Computed values

Calculations on tetragonal WSr3N4 (space group P-42_1c, #114) with PBE yield a net magnetization of 0.0 Bohr magnetons per atom. With r2SCAN, we obtain for hexagonal W3Zr2C5 (space group P6_3/mmc, #194) a net magnetization of 0.0 Bohr magnetons per atom. With PBE, we obtain for hexagonal PtMgCe (space group P-62m, #189) a net magnetization of 0.3 Bohr magnetons per atom. With r2SCAN+rVV10, we obtain for Be2MnN2 (space group I4/mmm) a net magnetization of 0.0 Bohr magnetons per atom. With PBE, we obtain for rhombohedral GaZnRh4Co2 (space group R-3m, #166) a net magnetization of 0.8 Bohr magnetons per atom. Calculations on orthorhombic GaAg2Li4 (space group Cmmm, #65) with r2SCAN+rVV10 yield a net magnetization of 0.0 Bohr magnetons per atom. Calculations on monoclinic NbTiSrRbO6 (space group Pm, #6) with r2SCAN yield a net magnetization of 0.0 Bohr magnetons per atom. With HSE06, we obtain for cubic barium bismuthate (space group Pm-3m, #221) a net magnetization of 0.0 Bohr magnetons per atom. Calculations on Li2FeO3 (space group Cmc21) with r2SCAN yield a net magnetization of 0.0 Bohr magnetons per atom. With r2SCAN, we obtain for tetragonal Mn2Ca3P2F4 (space group I4/mmm, #139) a net magnetization of 0.0 Bohr magnetons per atom. With PBE, we obtain for cubic SnScLi (space group F-43m, #216) a net magnetization of 0.0 Bohr magnetons per atom. With r2SCAN+rVV10, we obtain for antifluorite rubidium sulfide (space group Fm-3m, #225) a net magnetization of 0.0 Bohr magnetons per atom.